Simulation summary

PET-OMat-S (machine-learned potential) run on YFeO3 (Pm-3m) finished: longitudinal acoustic velocity (polycrystalline average) = 6.058 km/s, polycrystalline shear wave velocity = 3.880 km/s, Debye temperature derived from elastic moduli = 560.9 K; vs observed: YFeO3 (Pnma): longitudinal speed of sound 6.9 km/s (single crystal), transverse speed of sound 4.1 km/s (single crystal, 298 K)